According to PBEsol, the Cs-Pd-Ni-Bi compound Cs₄PdNiBi₄ in C2/m has an average distance from the Bi site to its 3 nearest neighbors of 2.766 Å.